[PET-OMat-S (machine-learned potential)] Pb3Sn2Se2Te3 [R3m, no. 160]: bulk modulus = 33 GPa
[PET-OMat-S (machine-learned potential)] Li10ZnAgCu2 [C2, no. 5]: bulk modulus = 28 GPa
[PET-MAD-S 1.6 (machine-learned potential)] Ga2AlAs3 [P31m, no. 157]: bulk modulus = 67 GPa
[DFT-PBEsol] Zr3Pd2In [P4/mmm, no. 123]: bulk modulus = 118 GPa